single Cr adatom on suspended graphene containing a divacancy with its 4 edge atoms alternately replaced by N and O, adsorbed state, relaxed; r²SCAN+rVV10 (remark: the spin state depends on the k-mesh); Hirshfeld magnetic moment of Cr: 3.55 Bohr magnetons; net spin moment: 4 Bohr magnetons